Simulation summary

| Formula | Symmetry | Case | Functional | Result |
|---|---|---|---|---|
| Al5C3N | P63/mmc | - | HSE06 with spin-orbit coupling where it matters, over all directions | conduction-band effective mass 0.36 m_e |
| double half-Heusler Ti2Ni2InSb | - | - | r2SCAN+rVV10 | E_form -0.55 eV/atom |
| HgV2O6 | Pbca | - | r2SCAN+D4 | density 6.32 g cm⁻³; signed distance to the hull of all other phases (positive above) -17 meV per atom |
| Be6SiO8 | P-42m | temperature: 300, mass of: Si, mass: 72.6 | Boltzmann equation in r2SCAN, with Si's mass set to 72.6 | wave-like tunneling fraction of the lattice thermal conductivity at 300 K from the Boltzmann transport equation in r2SCAN with the mass of one element altered 0.44 %; four-phonon contribution to the total scattering rate of heat-carrying phonons at 300 K with one element's mass modified (BTE, r2SCAN) 1.8 %; κ-weighted median phonon MFP at 300 K with mass substitution on one element (Boltzmann transport, r2SCAN meta-GGA) 112.3 nm; a-axis lattice thermal conductivity κ_lat at 300 K with mass substitution on one element (r2SCAN, phonon BTE) 81.99 W/m·K; r2SCAN lattice thermal conductivity κ_lat in the b direction at 300 K from the Boltzmann transport equation with one element's mass altered 81.99 W/m·K; κL along c at 300 K (r2SCAN BTE, mass of one atomic species changed) 72.69 W/m·K |
| TaMoO4 | I41md | - | r2SCAN+U, with HSE06's ε∞ | highest zone-centre vibrational frequency including the LO shift 825 cm-1 |
| SrAgAs | P63/mmc | - | r2SCAN+rVV10 | E_form -0.92 eV/atom |
| stannite Cu2CdSiTe4 | I-42m | - | HSE06+D3 | magnetization M 0.00 μ_B/atom |
| Al2B3 | R-3m | spin-orbit: if heavy | isotropic Eliashberg theory in r2SCAN | superconducting Tc within the isotropic approximation to Eliashberg theory 4.3 K |
| YScZr2N4 | P4/mmm | - | r²SCAN | volume per atom 12.5 Å^3/atom |
| K2NaMoO3F3 | R3 | (0001)-oriented surface | r2SCAN+rVV10 | surface energy 0.64 J/m^2 |
| ordered CaTa0.5Nb0.5O2F | Pm | - | r²SCAN | shear elastic modulus 71 GPa; Young's modulus E 182 GPa |
| Li6BeO4 | Pmmn | - | r2SCAN, Reuss's bound at 300 K | bulk modulus in the Reuss approximation at T = 300 K from the r2SCAN meta-GGA 80.1 GPa |
| trirutile-type Bi2MgO6 | - | - | r²SCAN | shear elastic modulus 70 GPa; Young's modulus E 181 GPa |
| TlCuCdS2 | I-4m2 | - | r²SCAN | calculated band gap 1.02 eV |
| CsZnP | Cmce | temperature: 300 | r2SCAN+rVV10 | lattice thermal conductivity κL in the c direction at 300 K from the phonon BTE with the r2SCAN functional 1.77 W/m·K |
| BaZnI4 | P21/c | - | HSE06 | calculated direct band gap 4.02 eV |